Computed values

formula & case & theory & remark & segregation energy from an interstitial site in bulk IrAl (negative if bound) (most stable site) [eV] \\
\hline
B interstitial at the coincidence-site-lattice interface between IrAl(110) and O-terminated α-SiO$_{2}$(0001) (quartz) & areal solute density 1/1.27 nm⁻², commensurate 10:6 surface cells, θ = 0°, ε(SiO$_{2}$) = 1.4%, -0.6% & r2SCAN & not checked against measurements; an idealized interface, with no sites tried inside the SiO2; the partner has distorted; the host has moments that may be an artifact & -5.89 \\